DFT results

Task: estimate the vdW-DF2 result for tBuNH2 adsorbed on bare cubic TaN(100), distorted (associative (non-dissociative) adsorption at 0.65 nm⁻²) (remark: the thin slab distorts; the surface is metastable, as it has a lower form).
Answer: shortest bond from adsorbate N to surface Ta 2.40 Å